Calculated properties

| Compound | Space group | Case | Method | Remark | Specific surface energy [J/m2] |
|---|---|---|---|---|---|
| MgNiSi | Pnma | (101) surface, no spin | r2SCAN | - | 1.18 |
| (210)-oriented tetragonal Si(SeO$_3$)$_2$ surface | P4$_2$/m | - | r2SCAN+rVV10 | perhaps lowered by a distortion | 0.11 |
| (30$\bar{1}$)-oriented monoclinic Ta$_3$O$_6$N surface | Cm | - | r2SCAN | may be polar | 1.30 |
| (111)-oriented cubic Sc$_4$Rh$_3$Ir surface | Im$\bar{3}$m | - | r2SCAN | - | 2.13 |
| (001)-oriented orthorhombic TiSnO$_4$ surface | Pnc2 | - | r2SCAN | may be polar | 1.53 |
| (102)-oriented alpha-AgSbS$_2$ surface | C2/c | - | r2SCAN+rVV10 | - | 0.43 |
| (11$\bar{2}$0)-oriented rhombohedral KAl$_3$SnP$_4$ surface | R3m | - | r2SCAN+rVV10 | - | 1.04 |
| (100)-oriented monoclinic PtGaIrTeS$_2$ surface | P2$_1$ | - | r2SCAN | - | 0.68 |
| (001)-oriented tetragonal AgCu$_4$CdSn$_2$Te$_4$Se$_4$ surface | P$\bar{4}$2m | - | PBEsol | - | 0.39 |
| (112)-oriented tetragonal ErScZr$_2$Ru$_4$ surface | P4/mmm | - | r2SCAN | - | 2.19 |
| (110)-oriented tetragonal LiCu$_2$S$_2$ surface | I$\bar{4}$2d | - | r2SCAN | - | 0.46 |
| TiSi5O12 | C2 | (11-2) surface | r2SCAN | - | 1.39 |